Relaxed structures from a DFT study of an As vacancy near the interface of Al2O3 on cation-terminated In0.5Ga0.5As(001)

They can include metastable forms and reference structures, such as a clean host or a free molecule. Learned potentials proposed many of the starting structures, and made any amorphous part.

A periodic cell (Al58As47Ga28H2In28O98, net moment 1 μB), relaxed in r2SCAN:
261
Lattice="11.849 0 0 0 11.7451 0 0.4268 0.5867 31.418" pbc="T T T"
In 6.511 5.633 0.02
In 0.463 0.124 0.057
Ga 9.086 3.143 0.101
O 7.87 10.595 0.135
Ga 2.66 3.319 0.253
In 11.425 6.592 0.272
In 6.125 0.055 0.471
Ga 2.891 9.163 0.84
Ga 8.964 9.27 0.855
As 4.378 4.731 1.53
As 7.645 1.807 1.662
As 10.247 4.706 1.669
As 1.676 1.663 1.83
As 1.539 7.46 1.827
As 7.522 7.461 1.753
As 10.546 10.771 1.886
As 4.409 10.609 2.006
In 5.914 3.248 3.096
In 11.881 3.2 3.135
Ga 9.013 0.347 3.233
Ga 3.084 6.064 3.202
Ga 8.867 6.06 3.256
In 5.98 8.943 3.299
In 0.065 9.095 3.327
Ga 2.991 0.321 3.403
As 7.625 10.516 4.634
As 4.45 1.764 4.73
As 10.299 1.815 4.729
As 1.67 4.61 4.653
As 7.51 4.608 4.709
As 10.282 7.548 4.691
As 4.32 7.561 4.744
As 1.673 10.517 4.808
In 11.913 6.09 6.147
In 6.019 0.203 6.157
In 11.871 0.277 6.183
Ga 3.018 3.173 6.175
Ga 8.907 3.197 6.204
In 5.95 6.097 6.194
Ga 3.005 9.033 6.248
Ga 8.934 9.042 6.154
As 7.55 7.592 7.638
As 10.288 10.51 7.63
As 1.656 1.706 7.657
As 7.578 1.69 7.659
As 4.359 4.622 7.661
As 10.293 4.648 7.655
As 1.631 7.547 7.672
As 4.406 10.495 7.656
Ga 3.018 0.201 9.109
Ga 8.941 0.219 9.122
In 5.967 3.153 9.124
In 11.895 3.169 9.134
Ga 2.985 6.055 9.132
Ga 8.909 6.117 9.106
In 11.866 9.035 9.115
In 5.946 9.009 9.168
As 4.382 1.661 10.579
As 10.313 1.678 10.6
As 1.634 4.621 10.631
As 7.534 4.659 10.596
As 4.351 7.483 10.613
As 10.286 7.547 10.579
As 1.642 10.475 10.581
As 7.564 10.499 10.586
Ga 3.019 3.102 12.048
Ga 8.942 3.194 12.02
Ga 2.929 8.909 12.044
Ga 8.903 9.001 12.028
In 6.005 0.241 12.075
In 11.875 6.106 12.1
In 11.928 11.959 12.083
In 5.91 6.041 12.176
As 4.342 10.409 13.371
As 7.597 1.778 13.511
As 7.594 7.518 13.544
As 10.3 10.451 13.459
As 1.667 1.71 13.573
As 4.285 4.508 13.627
As 10.297 4.614 13.554
As 1.551 7.544 13.653
Ga 9.069 0.31 14.837
Ga 2.994 11.803 14.84
In 5.932 9.028 14.884
In 5.981 3.165 15.078
In 12.027 3.328 15.104
Ga 9.02 6.116 15.073
In 11.653 8.908 15.085
In 2.565 5.667 15.398
As 7.632 10.589 16.139
As 4.664 1.201 16.292
As 1.536 10.5 16.316
As 4.46 7.454 16.373
As 10.432 1.629 16.472
As 7.661 4.545 16.549
As 10.408 7.306 16.751
Ga 2.937 8.915 17.537
Ga 8.843 9.012 17.493
In 6.442 6.496 17.764
In 0.394 0.415 18.016
Ga 8.948 2.873 17.982
In 6.51 11.935 18.056
Ga 3.481 1.899 18.161
Ga 1.993 5.722 18.158
O 1.603 7.612 18.214
O 7.375 8.218 18.426
O 1.668 2.069 18.551
O 7.939 1.52 18.916
O 4.428 3.271 18.994
H 9.708 3.728 19.026
O 3.246 9.914 18.978
O 8.774 10.225 19.082
O 3.448 5.957 19.466
O 4.06 0.829 19.636
O 0.974 4.727 19.57
Al 0.884 8.264 19.649
O 5.92 10.542 19.698
Al 4.716 4.775 19.778
O 6.118 5.854 19.783
O 11.324 9.267 19.79
Al 7.281 9.385 19.764
Al 1.26 3.004 19.991
O 11.702 11.73 19.981
Al 10.188 10.697 20.111
Al 4.126 10.848 20.093
O 11.829 7.075 20.641
Al 8.059 1.494 20.736
Al 4.444 2.276 20.706
O 11.571 2.586 20.746
O 2.252 8.298 20.825
O 6.323 2.199 20.921
Al 3.171 6.845 20.967
O 9.641 0.579 21.097
O 2.658 2.979 21.092
Al 0.52 5.525 21.107
O 7.2 8.289 21.201
Al 6.262 6.748 21.338
O 4.83 4.05 21.403
Al 10.916 8.445 21.435
O 8.61 3.138 21.475
O 9.544 9.692 21.481
Al 11.494 0.895 21.603
O 3.261 10.619 21.745
Al 10.353 3.313 21.87
Al 6.798 3.706 21.919
O 2.174 5.67 21.894
O 4.607 6.963 21.934
O 7.424 11.939 21.926
O 11.003 4.956 22.105
O 4.381 1.163 22.206
O 6.995 5.476 22.34
Al 2.175 9.274 22.329
O 1.316 0.954 22.361
Al 3.094 4.131 22.439
O 9.841 7.456 22.479
Al 8.444 8.64 22.538
O 0.353 9.141 22.49
Al 6.067 1.084 22.633
Al 9.047 11.506 22.792
Al 2.912 12.065 22.831
O 10.915 11.505 23.029
O 11.076 2.36 23.183
O 6.583 2.719 23.366
Al 10.332 6.047 23.402
O 2.878 8.126 23.54
O 1.638 3.798 23.592
O 4.184 4.806 23.687
O 8.561 10.019 23.723
Al 1.112 2.092 23.762
Al 3.815 6.605 23.814
Al 11.874 10.304 23.812
O 8.896 1.211 23.926
O 7.591 7.735 23.852
Al 7.357 6.019 24.02
O 1.868 10.407 23.998
O 9.018 5.206 24.197
O 2.844 1.329 24.339
O 6.244 0.48 24.387
O 11.772 6.393 24.386
Al 7.398 1.801 24.608
Al 1.2 5.148 24.718
O 5.277 6.849 24.742
Al 10.368 1.708 24.861
Al 2.437 9.021 25.016
Al 8.189 8.976 25.13
O 12.14 1.48 25.197
Al 5.091 4.708 25.225
O 6.856 4.836 25.226
O 2.641 5.998 25.228
O 11.06 9.602 25.206
O 6.378 9.578 25.413
O 9.491 7.612 25.555
O 10.291 3.39 25.743
Al 8.595 4.173 25.689
Al 11.424 7.811 25.668
Al 3.732 1.506 25.871
O 4.671 3.07 25.942
Al 5.419 8.192 25.903
Al 6.114 11.259 25.867
O 7.877 2.562 26.067
O 1.276 8.357 26.14
O 3.747 8.812 26.153
O 9.785 0.533 26.255
O 1.067 4.343 26.296
O 4.606 11.848 26.533
O 8.624 9.742 26.709
Al 10.318 10.542 26.685
Al 0.773 1.086 26.819
O 4.563 5.395 26.885
Al 2.652 5.147 27.006
O 11.181 6.607 27.023
O 12.127 11.211 27.04
O 2.426 1.532 27.108
Al 11.449 3.701 27.078
Al 9.414 6.686 27.051
O 6.62 7.497 27.068
O 8.781 5.066 27.238
O 6.978 12.093 27.211
Al 8.5 1.304 27.361
Al 2.624 8.15 27.539
Al 4.889 3.697 27.715
O 11.576 2.101 27.846
O 1.949 6.506 27.95
Al 7.664 8.864 28.04
Al 5.637 6.359 28.105
O 3.136 3.852 28.192
O 10.854 9.479 28.198
O 4.205 7.613 28.333
O 6.312 4.639 28.436
Al 12.143 6.245 28.429
O 6.091 9.729 28.443
Al 5.441 12.152 28.359
O 4.937 2.132 28.459
O 8.859 2.694 28.522
O 8.895 7.485 28.468
O 1.989 9.565 28.644
Al 0.39 10.452 28.6
Al 8.054 4.242 28.705
O 11.781 4.532 28.672
Al 3.102 1.995 28.752
O 9.256 12.076 28.815
O 3.736 11.937 29.142
Al 10.575 1.451 29.211
Al 5.205 8.584 29.413
Al 10.023 8.501 29.458
O 8.471 9.53 29.517
O 6.174 7.118 29.739
O 11.469 7.216 29.667
Al 3.042 10.501 29.744
O 11.768 11.805 29.699
Al 8.093 11.184 29.79
O 6.536 12.057 29.833
O 1.731 2.164 29.899
Al 0.648 3.566 30.018
O 8.331 4.758 30.427
O 10.902 2.706 30.558
O 4.178 9.388 30.564
H 4.114 3.254 30.687
O 1.495 4.675 31.072
O 10.454 8.804 31.189
O 2.132 10.782 31.221

A periodic cell (Al58As47Ga28H2In28O98, charge -4, net moment 1 μB), relaxed in r2SCAN:
261
Lattice="11.849 0 0 0 11.7451 0 0.4268 0.5867 31.418" pbc="T T T"
In 6.592 5.534 0.023
In 0.451 0.143 0.058
Ga 9.14 3.148 0.082
O 7.879 10.618 0.123
Ga 2.659 3.43 0.344
In 11.404 6.606 0.305
In 6.141 0.091 0.454
Ga 2.893 9.198 0.865
Ga 8.949 9.288 0.895
As 7.605 1.896 1.641
As 4.248 4.946 1.573
As 10.197 4.751 1.693
As 1.62 1.729 1.835
As 7.436 7.574 1.767
As 1.475 7.553 1.863
As 10.502 10.85 1.884
As 4.387 10.695 2.001
In 5.831 3.403 3.021
Ga 8.949 0.433 3.228
In 11.844 3.279 3.167
Ga 8.793 6.179 3.248
Ga 2.958 6.139 3.277
In 5.96 9.053 3.341
In 11.865 9.203 3.348
Ga 2.957 0.416 3.402
As 4.407 1.897 4.701
As 10.233 1.899 4.729
As 1.563 4.715 4.722
As 7.444 4.706 4.686
As 10.226 7.653 4.693
As 7.567 10.651 4.673
As 4.252 7.676 4.752
As 1.635 10.624 4.815
In 5.957 0.356 6.174
In 11.825 0.385 6.196
Ga 2.97 3.29 6.18
Ga 8.842 3.305 6.2
In 5.893 6.207 6.189
In 11.829 6.217 6.2
Ga 8.886 9.159 6.161
Ga 2.964 9.149 6.272
As 1.6 1.844 7.644
As 7.499 7.709 7.622
As 10.238 10.622 7.636
As 7.514 1.828 7.678
As 4.304 4.743 7.663
As 10.218 4.756 7.66
As 1.569 7.684 7.689
As 4.345 10.643 7.662
Ga 2.954 0.364 9.12
Ga 8.895 0.351 9.134
In 11.839 3.295 9.149
Ga 2.93 6.19 9.144
Ga 8.851 6.239 9.116
In 5.909 3.298 9.167
In 5.908 9.148 9.151
In 11.818 9.178 9.161
As 4.316 1.804 10.6
As 10.254 1.81 10.605
As 1.579 4.753 10.626
As 7.49 4.805 10.6
As 4.301 7.65 10.581
As 10.238 7.658 10.584
As 7.518 10.629 10.579
As 1.549 10.701 10.578
Ga 8.914 3.355 12.048
Ga 2.874 9.136 11.967
Ga 8.861 9.127 12.04
In 5.96 0.375 12.089
Ga 2.932 3.232 12.102
In 11.809 6.201 12.143
In 11.869 0.427 12.186
In 5.863 6.207 12.157
As 4.287 10.569 13.371
As 7.568 1.892 13.505
As 1.564 7.747 13.514
As 7.522 7.685 13.546
As 10.212 10.593 13.485
As 4.237 4.717 13.579
As 10.306 4.653 13.61
As 1.521 1.971 13.685
Ga 2.935 0.287 14.804
In 5.892 9.225 14.934
Ga 8.96 0.4 14.952
In 5.893 3.269 15.018
Ga 8.971 6.194 15.006
In 11.662 9.035 15.031
Ga 2.652 6.06 15.07
In 0.249 3.756 15.558
As 4.464 1.48 16.316
As 4.444 7.527 16.267
As 1.569 10.567 16.262
As 7.419 10.818 16.309
As 10.433 1.668 16.464
As 7.644 4.566 16.496
As 10.348 7.442 16.651
Ga 8.743 9.102 17.399
Ga 2.888 8.902 17.498
Ga 3.135 2.942 17.695
In 2.084 5.415 17.73
In 6.38 6.479 17.699
In 0.437 0.434 17.99
Ga 8.905 2.798 17.977
O 1.623 7.552 18.129
In 6.093 0.395 18.259
O 7.383 8.154 18.362
O 1.724 1.983 18.634
O 7.869 1.478 18.934
O 4.541 3.202 19.006
O 3.133 9.859 18.996
H 9.56 3.714 19.05
O 8.8 10.12 19.1
O 3.567 5.917 19.484
O 4.401 0.639 19.627
Al 0.95 8.149 19.606
O 0.952 4.586 19.675
Al 7.298 9.274 19.726
Al 4.8 4.729 19.782
O 6.214 5.798 19.772
O 11.381 9.157 19.791
O 5.876 10.274 19.754
Al 1.276 2.905 20.048
O 11.728 11.623 19.96
Al 10.232 10.578 20.071
Al 4.147 10.695 20.093
Al 4.464 2.16 20.586
Al 8.091 1.431 20.728
O 11.9 6.996 20.671
O 11.58 2.452 20.794
O 2.295 8.207 20.836
Al 3.242 6.767 20.945
O 6.357 2.138 20.951
O 9.665 0.494 21.093
O 2.72 2.879 21.102
Al 0.594 5.446 21.13
O 7.299 8.186 21.187
Al 6.32 6.682 21.32
O 4.889 4.002 21.409
Al 10.986 8.367 21.427
O 8.648 3.065 21.505
O 9.623 9.626 21.499
Al 11.523 0.766 21.552
O 3.267 10.553 21.763
Al 10.392 3.235 21.89
Al 6.809 3.648 21.915
O 2.262 5.612 21.935
O 7.449 11.883 21.933
O 4.67 6.925 21.956
O 11.063 4.877 22.128
O 4.39 1.13 22.202
O 7.047 5.414 22.339
Al 2.205 9.195 22.323
O 1.327 0.879 22.365
Al 3.188 4.047 22.416
O 9.902 7.388 22.493
Al 8.505 8.569 22.523
O 0.393 9.078 22.511
Al 6.081 1.052 22.592
Al 9.078 11.438 22.767
Al 2.944 12.026 22.812
O 10.947 11.454 23.04
O 11.105 2.351 23.253
O 6.61 2.675 23.375
Al 10.398 5.972 23.392
O 1.698 3.727 23.591
O 2.913 8.072 23.557
Al 1.119 2.036 23.75
O 4.237 4.75 23.692
O 8.592 9.953 23.716
Al 3.859 6.547 23.762
Al 11.91 10.25 23.819
O 8.93 1.134 23.929
O 7.627 7.671 23.851
Al 7.435 5.949 23.997
O 1.884 10.347 24.037
O 9.078 5.14 24.192
O 2.87 1.271 24.338
O 11.82 6.328 24.403
O 6.259 12.174 24.371
Al 7.429 1.735 24.582
Al 1.258 5.075 24.706
O 5.276 6.792 24.768
Al 10.406 1.647 24.853
Al 2.463 8.964 25.024
Al 8.211 8.918 25.12
O 12.177 1.404 25.202
Al 5.128 4.716 25.235
O 6.903 4.807 25.226
O 2.688 5.929 25.241
O 11.091 9.545 25.217
O 6.392 9.526 25.407
O 9.523 7.559 25.555
Al 8.637 4.111 25.67
Al 11.459 7.75 25.667
O 10.321 3.322 25.757
Al 6.129 11.213 25.845
Al 3.761 1.483 25.854
O 4.7 3.054 25.948
Al 5.43 8.142 25.908
O 7.904 2.501 26.046
O 1.306 8.297 26.154
O 3.767 8.776 26.176
O 9.822 12.209 26.249
O 1.099 4.291 26.295
O 4.632 11.82 26.526
O 8.64 9.687 26.703
Al 10.345 10.479 26.687
Al 0.812 1.03 26.82
O 4.604 5.369 26.919
Al 2.68 5.111 27.009
O 11.209 6.578 27.045
O 2.461 1.501 27.101
Al 11.484 3.65 27.076
Al 9.443 6.648 27.055
O 6.635 7.463 27.075
O 12.162 11.157 27.054
O 8.832 5.019 27.203
O 7.002 12.036 27.192
Al 8.534 1.228 27.328
Al 2.642 8.109 27.559
Al 4.93 3.664 27.717
O 11.622 2.053 27.842
O 1.965 6.461 27.966
Al 7.664 8.822 28.041
Al 5.679 6.323 28.136
O 3.171 3.817 28.193
O 10.86 9.45 28.22
Al 5.458 12.106 28.342
O 6.381 4.582 28.423
O 4.212 7.58 28.362
O 6.086 9.696 28.446
O 4.965 2.095 28.461
O 8.952 2.617 28.461
Al 12.159 6.211 28.46
O 8.911 7.455 28.462
Al 0.396 10.424 28.626
Al 3.129 1.968 28.744
Al 8.139 4.171 28.655
O 11.804 4.491 28.667
O 1.996 9.526 28.668
O 9.272 12.016 28.803
O 3.754 11.898 29.123
Al 10.567 1.438 29.188
Al 5.217 8.549 29.441
Al 10.017 8.476 29.476
O 8.459 9.495 29.518
O 6.205 7.096 29.739
O 11.476 7.199 29.686
O 11.772 11.786 29.701
Al 3.054 10.478 29.752
Al 8.099 11.155 29.788
O 6.548 12.034 29.815
O 1.767 2.141 29.893
Al 0.681 3.539 30.019
O 8.562 4.701 30.281
O 10.948 2.661 30.558
O 4.184 9.373 30.586
H 4.105 3.335 30.777
O 1.48 4.692 31.056
O 10.431 8.809 31.206
O 2.142 10.808 31.215

A periodic cell (Al58As47Ga28H2In28O98, charge -3), relaxed in r2SCAN:
261
Lattice="11.849 0 0 0 11.7451 0 0.4268 0.5867 31.418" pbc="T T T"
In 0.449 0.149 0.067
Ga 9.129 3.159 0.088
O 7.887 10.632 0.134
Ga 2.675 3.408 0.323
In 11.399 6.636 0.305
In 6.147 0.101 0.472
Ga 2.893 9.205 0.864
Ga 8.956 9.3 0.905
As 4.309 4.904 1.549
As 7.636 1.886 1.658
As 10.229 4.748 1.689
As 1.659 1.712 1.833
As 7.471 7.547 1.772
As 1.501 7.538 1.854
As 10.53 10.838 1.893
As 4.409 10.674 2.008
In 5.877 3.383 3.033
Ga 8.985 0.417 3.237
In 0.044 3.276 3.152
Ga 3.011 6.118 3.241
Ga 8.836 6.156 3.252
In 5.993 9.035 3.335
In 0.051 9.186 3.345
Ga 2.993 0.397 3.407
As 4.461 1.865 4.706
As 10.292 1.883 4.717
As 1.644 4.685 4.708
As 7.498 4.678 4.698
As 4.301 7.636 4.74
As 10.277 7.624 4.699
As 7.62 10.611 4.671
As 1.681 10.593 4.819
In 6.02 0.321 6.162
In 11.874 0.363 6.185
Ga 3.033 3.255 6.181
Ga 8.909 3.271 6.197
In 5.943 6.178 6.188
In 11.904 6.183 6.173
Ga 8.938 9.123 6.163
Ga 3.017 9.104 6.26
As 1.665 1.802 7.643
As 10.307 4.718 7.646
As 7.562 7.664 7.631
As 4.419 10.588 7.64
As 10.298 10.59 7.634
As 7.595 1.774 7.672
As 4.38 4.693 7.676
As 1.638 7.631 7.691
Ga 3.03 0.299 9.08
Ga 8.969 0.307 9.142
In 11.916 3.259 9.143
Ga 3.004 6.135 9.141
Ga 8.939 6.19 9.091
In 5.975 9.109 9.148
In 11.887 9.14 9.135
In 6.008 3.244 9.156
As 4.413 1.715 10.559
As 10.355 1.758 10.621
As 1.658 4.698 10.642
As 7.638 4.721 10.588
As 4.385 7.588 10.581
As 10.295 7.633 10.566
As 1.649 10.63 10.557
As 7.591 10.579 10.595
Ga 3.063 3.146 12.042
Ga 2.944 9.056 11.96
In 6.032 0.315 12.1
In 11.986 0.349 12.149
Ga 9.025 3.279 12.079
In 6.015 6.141 12.078
In 11.88 6.201 12.101
Ga 8.937 9.086 12.051
As 4.37 10.461 13.369
As 7.636 1.843 13.529
As 4.415 4.621 13.463
As 1.636 7.685 13.534
As 10.34 10.537 13.475
As 10.418 4.657 13.632
As 7.611 7.599 13.552
As 1.702 1.85 13.655
Ga 3.019 11.873 14.826
Ga 9.1 0.379 14.901
Ga 2.668 5.77 14.862
In 5.835 8.975 14.929
In 5.992 3.273 15.05
Ga 9.018 6.133 15.032
In 11.765 9.009 15.068
In 0.573 3.799 15.3
As 7.556 10.637 16.105
As 4.662 1.305 16.29
As 4.285 7.296 16.265
As 10.512 1.802 16.386
As 1.614 10.566 16.366
As 7.671 4.604 16.559
As 10.364 7.425 16.675
Ga 2.874 8.796 17.54
Ga 8.739 9.049 17.452
In 0.721 5.57 17.731
In 6.305 6.496 17.738
In 0.301 0.475 17.975
Ga 8.979 2.87 17.968
In 6.484 11.978 18.055
Ga 3.429 1.895 18.173
O 1.449 7.676 18.153
O 7.273 8.226 18.387
O 1.633 2.05 18.619
O 7.96 1.516 18.918
O 4.43 3.211 19.034
H 9.663 3.755 19.05
O 3.432 9.725 18.964
O 8.749 10.172 19.086
O 3.456 5.94 19.494
O 4.011 0.777 19.627
Al 0.852 8.205 19.668
O 5.944 10.581 19.735
O 0.823 4.619 19.786
Al 4.662 4.761 19.768
O 6.127 5.796 19.774
O 11.283 9.2 19.837
Al 7.24 9.363 19.754
O 11.686 11.653 19.954
Al 1.223 2.951 20.082
Al 10.166 10.632 20.102
Al 4.131 10.796 20.074
Al 8.063 1.46 20.734
Al 4.432 2.236 20.695
O 11.812 7.031 20.704
O 11.525 2.47 20.802
O 2.22 8.264 20.835
O 6.317 2.143 20.921
Al 3.173 6.813 20.925
O 9.629 0.514 21.093
O 2.657 2.928 21.144
Al 0.529 5.505 21.237
O 7.183 8.253 21.192
Al 6.237 6.705 21.314
O 4.838 4.01 21.409
O 8.604 3.095 21.494
Al 10.899 8.412 21.472
O 9.519 9.666 21.508
Al 11.482 0.798 21.568
O 3.233 10.586 21.734
Al 10.347 3.268 21.909
Al 6.764 3.677 21.902
O 7.426 11.906 21.938
O 2.202 5.682 21.984
O 4.598 6.96 21.954
O 4.379 1.112 22.197
O 10.986 4.915 22.188
O 6.983 5.449 22.338
Al 2.162 9.236 22.329
O 1.29 0.905 22.366
Al 3.109 4.106 22.448
O 9.817 7.429 22.513
Al 8.413 8.607 22.543
O 0.34 9.11 22.526
Al 6.064 1.054 22.614
Al 9.039 11.457 22.786
Al 2.901 12.039 22.819
O 10.907 11.471 23.032
O 11.067 2.364 23.253
O 6.576 2.689 23.357
Al 10.314 6.025 23.442
O 1.633 3.768 23.602
O 2.873 8.117 23.559
O 4.191 4.78 23.692
O 8.542 9.983 23.738
Al 1.083 2.065 23.757
Al 3.808 6.582 23.758
Al 11.874 10.287 23.834
O 8.897 1.167 23.931
O 7.565 7.703 23.867
Al 7.338 5.983 24.015
O 1.86 10.391 24.021
O 8.996 5.179 24.212
O 2.841 1.312 24.326
O 11.769 6.372 24.411
O 6.237 12.198 24.378
Al 7.396 1.77 24.589
Al 1.203 5.118 24.724
O 5.242 6.816 24.754
Al 10.367 1.681 24.869
Al 2.433 9.004 25.028
Al 8.172 8.942 25.14
O 12.141 1.425 25.204
Al 5.067 4.733 25.242
O 6.838 4.817 25.235
O 2.645 5.961 25.241
O 11.055 9.581 25.226
O 6.358 9.554 25.413
O 9.49 7.585 25.553
Al 8.583 4.143 25.684
Al 11.425 7.79 25.682
O 10.282 3.359 25.76
Al 3.726 1.503 25.857
O 4.654 3.075 25.948
Al 5.399 8.165 25.905
Al 6.1 11.238 25.857
O 7.867 2.529 26.053
O 1.273 8.337 26.154
O 3.737 8.8 26.173
O 9.785 0.496 26.253
O 1.058 4.321 26.305
O 4.598 11.842 26.519
O 8.609 9.712 26.715
Al 10.309 10.512 26.701
Al 0.777 1.056 26.826
O 4.562 5.392 26.919
Al 2.644 5.132 27.018
O 11.175 6.603 27.047
O 2.428 1.518 27.102
Al 11.443 3.676 27.088
Al 9.409 6.672 27.057
O 6.609 7.483 27.062
O 12.127 11.183 27.058
O 8.788 5.047 27.215
O 6.972 12.063 27.2
Al 8.502 1.258 27.342
Al 2.615 8.133 27.56
Al 4.895 3.684 27.721
O 11.585 2.076 27.844
O 1.934 6.488 27.965
Al 5.649 6.346 28.129
Al 7.636 8.844 28.051
O 3.137 3.834 28.196
O 10.835 9.468 28.218
O 6.341 4.608 28.426
O 4.187 7.602 28.354
O 6.059 9.723 28.437
Al 5.441 12.124 28.357
O 4.94 2.112 28.457
O 8.905 2.645 28.472
Al 12.128 6.232 28.461
O 8.883 7.478 28.466
Al 12.222 10.44 28.627
Al 3.106 1.979 28.747
Al 8.095 4.195 28.669
O 11.78 4.512 28.679
O 1.973 9.548 28.667
O 9.256 12.039 28.805
O 3.735 11.915 29.125
Al 10.56 1.444 29.203
Al 5.194 8.572 29.431
Al 9.995 8.495 29.479
O 8.435 9.514 29.527
O 6.19 7.126 29.723
O 11.448 7.214 29.689
O 11.757 11.798 29.708
Al 3.035 10.494 29.754
Al 8.092 11.175 29.801
O 6.538 12.05 29.83
O 1.741 2.147 29.89
Al 0.669 3.553 30.025
O 8.504 4.718 30.31
O 10.932 2.677 30.561
O 4.17 9.388 30.58
H 4.104 3.311 30.743
O 1.493 4.686 31.064
O 10.432 8.836 31.2
O 2.134 10.814 31.224
In 7.022 6.148 31.414
